Simulation summary

Sn_In near the a-HfO₂/a-In₃GaZn₂O₈ interface (4.0 Å deep in the a-In₃GaZn₂O₈ layer measured from interface 2, bonded to 5 O) was studied in HISS (remark: one site in one model; shallow levels aren't counted), where its stable charge state q for any E_F in the a-In₃GaZn₂O₈ gap equals 1 e.